At the transition-state theory on optB88-vdW//r²SCAN+rVV10 level, the reaction C6H5S* + H* → PhSH at a full inhibitor layer of benzenethiol (bound by PhSH + OH* → C6H5S* + H2O; 2.7 per nm²) on amorphous Al2O3 with 7.2 OH per nm² (1.11 nm² cell) (remark: r2SCAN+rVV10 missed its lab check on layers' densities and losses; one patch of a glass that a learned potential made; other bonds change too; the loss may only thin the layer; the reference surface relaxed to a lower form; the slab has a lower form) shows a log10 of the site-normalised net rate (s⁻¹) at 150 °C, parallel reactions not considered of 7.5, a log10 of the site-normalised net rate (s⁻¹) at 250 °C, parallel reactions not considered of 9.4, a log10 of the site-normalised net rate (s⁻¹) at 350 °C, parallel reactions not considered of 10.7 and a log10 of the site-normalised net rate (s⁻¹) at 450 °C, parallel reactions not considered of 11.5.